Ni3In2Sn (space group P6/mmm) was studied in DFT (r2SCAN), where its lattice constant a equals 5.169 Å, its lattice constant c equals 4.401 Å, its density equals 8.551 g/cm³ and its mean distance to the nearest neighbour equals 2.609 Å.

Within DFT (r2SCAN), La2AsSe (space group R-3m) is found to have a volume of 29 Å³ per atom.

Within SevenNet-0 (machine-learned potential), Cu₂CdSnS₂Se₂ (space group Fmm2, #42) (remark: without LO-TO splitting) is found to have a highest zone-center phonon frequency of 272 cm⁻¹.

FeB-type TiSi (space group Pnma, #62) (under biaxial strain of -1% in the (001) plane) was studied in DFT (r2SCAN), where its density of states within about 0.2 eV of the Fermi level equals 0.276 states/eV per atom, its energy relative to the unstrained cell equals 3.176 meV/atom and its mean in-plane stress, positive in tension equals -3.481 GPa.

Within MS2, Sr₂LaSbO₆ (space group C2/m, #12) (remark: doubtful: it includes the strain energy of another functional's geometry) is found to have a formation energy of -2.8 eV per atom.

Within DFT (PBEsol), Na₃AgBr₃I (space group Cm, #8) is found to have a transverse speed of sound in a polycrystal of 0.794 km/s and an elastic Debye temperature of 82.27 K.

MgIrZn2 (space group P4/mmm) was studied in SevenNet-0 (machine-learned potential) (remark: without LO-TO splitting), where its highest zone-center phonon frequency equals 265 cm⁻¹.

Within r²SCAN+rVV10, MnRu₂Bi (space group Fm3̄m, #225) (in the MnRu₂Sb lattice) is found to have a net magnetic moment of 1.0 μB per atom.

ordered Cs₁.₅Na₀.₅Mo₀.₅W₀.₅O₄ (space group P3m1, #156) (under biaxial strain of +0.5% in the (0001) plane) was studied in hybrid DFT (HSE06), where its theoretical smallest direct gap equals 6.247 eV.

Within LAK, ZrCdIn₂ (space group P4/mmm, #123) (remark: doubtful) is found to have a mean Fermi velocity of 8.335 10⁵ m/s.

Within MACE-MPA-0 (machine-learned potential), Zr₄CdGa (space group I422, #97) (-2% strain applied along the [110] axis) (remark: without LO-TO splitting) is found to have a highest zone-center phonon frequency of 179 cm⁻¹.

CaZrIr₂ (space group P4/mmm, #123) was studied in AM05, where its volume equals 18 Å³ per atom.

ordered In₀.₅Ga₀.₅As₀.₅P₀.₅ (space group P4̄m2, #115) (+1.5% strain applied along the [001] axis) was studied in HISS, where its theoretical band gap equals 1.6 eV.

Hf₈Fe₃Ni (space group P422, #89) was studied in optB88-vdW, where its theoretical band gap equals 0.0 eV.

SrBeSbH (space group P3m1, #156) (+1.5% strain applied along the [0001] axis) was studied in hybrid DFT (HSE06), where its lattice constant a equals 4.214 Å, its lattice constant c equals 4.993 Å, its density equals 4.746 g/cm³, its mean distance to the nearest neighbour equals 1.981 Å, its shortest distance from Sr to its first shell of neighbours equals 2.486 Å and its longest distance from Sr to its first shell of neighbours equals 2.486 Å.

Within optPBE-vdW, K2PbBr4 (space group C2/m) (remark: doubtful: it relaxed to a cell whose proportions differ from the given one's by over 8%) is found to have a bulk modulus of 14 GPa.

Within MACE-MPA-0 (machine-learned potential), CrB-type YSi (space group Cmcm, #63) (under biaxial strain of -1.5% in the (100) plane) is found to have a lowest optical phonon at the zone centre (negative if imaginary) of 136.0 cm⁻¹.

Within DFT (r2SCAN), Ta₂NbMoP₄ (space group P3m1, #156) is found to have a volume of 15 Å³ per atom.

Within DFT (PBEsol), TiWMoSi₆ (space group Fmm2, #42) is found to have a volume of 13 Å³ per atom.

TiRuCoGa (space group F4̄3m, #216) was studied in SevenNet-0 (machine-learned potential), where its volume equals 13 Å³ per atom.

Within DFT (r2SCAN), SrAlGaTe₄ (space group I222, #23) is found to have a formation energy of -0.9 eV per atom.

Within DFT (r2SCAN), Nb₃Zn₂ (space group I4/mmm, #139) is found to have a resistivity times mean free path, ρλ (along c) of 12.82 10⁻¹⁶ Ω m².

Within HSE06+D3(BJ), Zr3S2Se4 (space group P-3m1) (-1% biaxial strain in the (0001) plane) is found to have a theoretical band gap of 0.5 eV.

AuAgCl₆ (space group R3̄, #148) (under biaxial strain of -1% in the (0001) plane) was studied in CHGNet 0.3.0 (machine-learned potential) (remark: without LO-TO splitting), where its highest zone-center phonon frequency equals 201 cm⁻¹.

Within AM05, Sc₂ZrPt₃ (space group Immm, #71) is found to have a density of states within about 0.2 eV of the Fermi level of 0.532 states/eV per atom.

MnCoF₆ (space group R3̄, #148) was studied in PET-OMat-S (machine-learned potential) (remark: not the ground state), where its shear modulus (Hill average) equals 31.28 GPa, its Young's modulus (Hill average) equals 69.37 GPa, its elastic constant C11 equals 57.18 GPa, its elastic constant C12 equals -4.65 GPa, its elastic constant C13 equals 24.92 GPa and its elastic constant C33 equals 91.24 GPa.

ordered Mg₀.₅Zn₀.₂₅Cd₀.₂₅Se (space group Cm, #8) was studied in DFT (r2SCAN), where its volume equals 26 Å³ per atom.

Within hybrid DFT (HSE06), PdCd₂Ga (space group Fmmm, #69) is found to have a volume of 18 Å³ per atom.

chalcopyrite MgGeP₂ was studied in DFT (PBEsol), where its bulk modulus equals 69 GPa.

Within DFT (PBEsol), Zn₃Al₃SbAs₂Se₃ (space group Cm, #8) is found to have a volume of 24 Å³ per atom.

TiRhPtIn (space group I4̄m2, #119) (in the ScRhPtIn lattice) was studied in DFT (PBEsol), where its resistivity from phonons at 300 K (in the basal plane) equals 157.0 μΩ cm, its resistivity from phonons at 300 K (along c) equals 57.17 μΩ cm, its electron-phonon coupling constant λ equals 0.487 and its electrons' mean free path at 300 K equals 3.017 nm.

Within DFT (r2SCAN), ordered AlAs₀.₅Sb₀.₅ (space group R3m, #160) (+1% uniaxial deformation along [112̄0], cell otherwise fixed) is found to have a theoretical smallest direct gap of 0.809 eV.